Simulation summary

crystal	symmetry	theory	result
Sc4BCl5	C2/m	DFT-PBEsol	density 3.09 g/cm³; states at Fermi level 0.40 per eV per atom
Ta4AsTe5	C2/m	r2SCAN+rVV10	density 9.31 g/cm³; energy above competing phases 64 meV/atom; cohesive energy 5.30 eV/atom; states at Fermi level 0.41 per eV per atom
BaHgSe2	Pmc21	DFT (r2SCAN)	density 6.37 g/cm³; energy above competing phases 18 meV/atom; cohesive energy 3.24 eV/atom
ordered W0.75Mo0.25B	Amm2	DFT (r2SCAN)	density 13.87 g/cm³; energy above competing phases 9 meV/atom; cohesive energy 7.19 eV/atom; states at Fermi level 0.40 per eV per atom